Within one-shot HSE06 on r²SCAN+rVV10 orbitals and geometries, an m-HfO2 (-111) slab in vacuum (P21/c, 5 cation layers) (1 × (2 N replacing 3 O) per surface in a 44 Å² cell) (remark: not checked against measurements; the k-mesh can miss a band edge) is found to have an ionization energy averaged over both surfaces of 6.39 eV, an electron affinity averaged over both surfaces of 2.00 eV and a calculated Eg (counting any surface states) of 4.39 eV.

Within one-shot HSE06 on r²SCAN+rVV10 orbitals and geometries, an m-Hf0.5Zr0.5O2 (110) slab in vacuum (P21/c, 8 cation layers) (2×1 slab model, Hf and Zr on alternating atomic planes, nothing adsorbed) (remark: this method missed its lab check; the k-mesh can miss a band edge) is found to have a bulk-based ionization potential (IP) of the surface with higher E_vac of 6.89 eV and a bulk-referenced ionization potential on the side with the lower vacuum level of 6.84 eV.

Within r²SCAN+rVV10, a polar o-phase (Pca21) ZrO2 (011) film with 8 layers of metal ions and vacuum on both sides (polar axis c, in-plane lattice relaxed, with areas as cut, with 1 × (OH⁻ added on the positive face and H⁺ added on the negative face) per 38 Å² cell) (remark: the same calculation in HSE06 missed its lab check; sensitive to the arrangement of H; the k-mesh can miss a band edge) is found to have an ionization energy (IE) from the bulk VBM at the face with positive polarization charge of 7.15 eV and a depth of the bulk valence band maximum below the vacuum level of the negative polar face of 6.30 eV.